* Mn2V3O8 in P6_3mc, no. 186: r²SCAN+rVV10 largest atomic magnetic moment 3.82 Bohr magnetons, energy by which FM order is favored over the best competing order -20.8 meV per magnetic atom
* YMg2Pd5 in I4/mmm, (114) surface: r2SCAN surface energy γ 1.31 J m⁻²
* 2H-SiC(10-10) in P6_3mc, no. 186: r2SCAN VBM depth below vacuum 5.75 eV; vs measured: SiC (cubic, F-43m): ionisation energy = 7 eV (photoemission threshold)
* Pd5GeSb in P63cm: r2SCAN V/N 16.1 Å3/atom
* Ca2ScO3 in P-3m1, no. 164: vdW-DF-cx V/N 12.4 Å3/atom
* Na3TeF in Pm-3m, no. 221: r²SCAN+rVV10 r2SCAN-BTE κl ∥ a at 300 K 1.96 W/(m K), κ_lat,b (300 K, BTE, r2SCAN) 1.96 W/(m K), lattice thermal conductivity κL in the c direction at 300 K from the phonon BTE with the r2SCAN functional 1.96 W/(m K), mean free path above which phonons carry half of the heat at 300 K (Boltzmann transport, r²SCAN) 6.3 nm, κL (avg., isotopically pure, 300 K, r2SCAN-BTE) 1.97 W/(m K), 4-phonon to total scattering rate ratio for heat-carrying modes (phonon BTE, r2SCAN, 300 K) 17.4 %
* SrGa4 in I4/mmm, no. 139: r2SCAN calculated band gap 0.00 eV
* Sc2ZrAg in P4/mmm, no. 123: r2SCAN magnetic moment 0.00 μB per atom
* MgAgIn2 in I4/mmm, no. 139: r2SCAN ρ 6.96 g/cc, energy above the lowest-energy combination of other phases 24 meV per atom, cohesive energy Ec 2.44 eV/atom, density of states at the Fermi level 0.30 per eV per atom
* Ba6Cd2Zn(021) in Fmmm, no. 69: r2SCAN WF 2.47 eV
* CsCeCuS3 in Cmcm, no. 63, temperature: 300: Boltzmann equation in the hybrid HSE06 direction-averaged lattice thermal conductivity κ_lat at 300 K from the HSE06 phonon BTE 1.70 W/(m K), smallest principal value of the HSE06 BTE lattice thermal conductivity tensor at 300 K 0.68 W/(m K), ratio of maximum to minimum directional lattice thermal conductivity at 300 K from the Boltzmann transport equation with HSE06 3.82, HSE06-BTE average phonon linewidth normalized by frequency at 300 K 2.55 %, proportion of lattice thermal conductivity due to interband phonon tunnelling at 300 K (Boltzmann transport, HSE06) 5.72 %
* MnGeF6 in Fm-3m, no. 225, gap: HSE06, wavelength: 193, thickness: 500: r²SCAN+U with independent particles and HSE06's gap, where absorption reaches 1 per μm (remark: 0.76 eV above the gap) absorption onset (α = 1 μm⁻¹) 5.71 eV
* palmierite-type Ba3Nb2O8, compare: mixture: RPBE against the same mixture relaxed again E_RPBE(compound) − E_RPBE(competing-phase mixture) -49 meV per atom
* CaSnTeO6 in P312: G₀W₀@r²SCAN, before the exciton calculated QP gap Eg (G₀W₀, no e–h interaction) 5.41 eV
* AgUF6 in P4_2/m, no. 84: r²SCAN+U shear modulus G 16 GPa, elastic modulus 43 GPa
* Mg2Cd2Te3Se in Cm, temperature: 300: r²SCAN+rVV10 r2SCAN-BTE phonon thermal conductivity at 300 K, maximised over all directions 4.52 W/(m K), κL (avg., isotopically pure, 300 K, r2SCAN-BTE) 4.04 W/(m K), 4-phonon to total scattering rate ratio for heat-carrying modes (phonon BTE, r2SCAN, 300 K) 20.0 %, mean free path above which phonons carry half of the heat at 300 K (Boltzmann transport, r²SCAN) 108.6 nm, r2SCAN-BTE κl ∥ a at 300 K 3.39 W/(m K), κ_lat,b (300 K, BTE, r2SCAN) 4.52 W/(m K)
* Cu2SiTe3 in Cc, temperature: 300, mass of: Te, mass: 32.0: Boltzmann equation in r²SCAN, with Te's mass set to 32 Γ_4ph/Γ_total of heat-carrying phonons at 300 K (r2SCAN, BTE, mass of one element changed) 11.2 %, phonon mean free path at 50% cumulative lattice thermal conductivity at 300 K (BTE, r2SCAN, one element's mass changed) 234.5 nm, κL along a at 300 K (BTE, r2SCAN, one element's mass modified) 6.54 W/(m K), κl,b (300 K, BTE, r2SCAN, mass substitution on one element) 6.17 W/(m K), κph ∥ c (300 K, phonon BTE, DFT-r2SCAN, modified mass for one element) 6.54 W/(m K)
* rutile-type MnF2(110): r²SCAN+U VBM depth below vacuum 6.11 eV
* La3Ge2Cl(011) in Immm, no. 71: r2SCAN surface energy γ 0.74 J m⁻²
* spinel CdCr2Se4 in Fd-3m, no. 227: r²SCAN+rVV10 ρ 5.67 g/cc, energy above the lowest-energy combination of other phases -27 meV per atom, cohesive energy Ec 3.62 eV/atom; vs measured: density = 5.675 g/cm³ (spinel, 298 K)
* K3Cu3P2 in R-3m, no. 166: HSE06 calculated minimum direct band gap 2.08 eV
* MgFeVMo3O14 in P2_1, no. 4: Boltzmann equation in r²SCAN+U (remark: without scattering by spins) lattice thermal conductivity anisotropy κ_max/κ_min at 300 K (r2SCAN+U, BTE) 1.48, minimum over directions of the lattice thermal conductivity κl at 300 K from Boltzmann transport using r2SCAN with a Hubbard U correction 0.87 W/(m K), r2SCAN+U BTE lattice thermal conductivity κ_lat at 300 K, averaged over x, y and z 1.13 W/(m K), κl,avg at T = 300 K and grain size d = 50 nm from r²SCAN+U 1.0 W/(m K)
* HfV3O9 in Cc, no. 9: r²SCAN+U magnetic moment 0.00 μB per atom
* BaTl2(10-12) in P6_3/mmc, no. 194: r²SCAN+rVV10 WF 2.86 eV
* MnAu2 in I4/mmm, (110) surface: r2SCAN WF 4.61 eV
* SiTe in Cmc21: r²SCAN+rVV10 r2SCAN-BTE phonon thermal conductivity at 300 K, maximised over all directions 13.88 W/(m K)
* beta-ZrSi: r2SCAN lowest principal value of ρe-ph at 300 K from r2SCAN with any correction for spin-orbit interaction 11.42 uOhm cm
* Sc5Al4 in P6_3/mcm, no. 193: r2SCAN ratio of the second-largest to the largest principal plasma energy 0.57, integrated solar absorptance A_sol of an optically flat surface 41 %, visible light transmittance of a film 10 nm thick 35 %, plasmonic figure of merit −ε′/ε″ at 633 nm 0.47, reflectance at 633 nm 59 %, absolute reflectance anisotropy between polarizations at 633 nm 8 points
* ordered Cd0.75Zn0.25O(021) in Cmmm, no. 65: r2SCAN VBM depth below vacuum 4.81 eV
* melilite-type Y2Be2GeO7: Boltzmann equation in r²SCAN coherence fraction κC/(κP + κC) at 300 K from r2SCAN BTE calculations 10.04 %, anisotropy factor κ_lat(max)/κ_lat(min) at T = 300 K from the BTE with the r2SCAN meta-GGA 1.16, lattice contribution to the thermal conductivity along the least conducting axis at 300 K, calculated by solving the BTE with the r²SCAN functional 4.97 W/(m K), mean fractional phonon linewidth at T = 300 K from r²SCAN Boltzmann transport calculations 2.10 %, mean phonon thermal conductivity at 300 K calculated with the r2SCAN functional 5.24 W/(m K)
* InZr2Te4 in P2/m, no. 10: PBEsol shear modulus G 18 GPa, elastic modulus 44 GPa
* tetragonal rutile SnO2: QSGW with the vertex fundamental gap from vertex-corrected quasiparticle self-consistent GW 4.17 eV, vertex-corrected QSGW direct band gap 4.17 eV; vs measured: band gap = 3.5 eV (approximate), band gap = 3.5 eV (rutile)